formula & symmetry & system & functional & result \\
\hline
Ni3CoTi4 & #2 & P-1-type order, 50% pairs of dissimilar atoms & r2SCAN meta-GGA & density of states within about 0.4 eV of the Fermi level 0.723 states/eV per atom; energy relative to the Cm order with 50% unlike pairs -2.282 meV/atom \\
UWB4 & Cmmm & +1% biaxial strain in the (001) plane & BLYP & density of states within about 0.4 eV of the Fermi level 0.836 states/eV per atom; spin polarisation near the Fermi level 19.62 % \\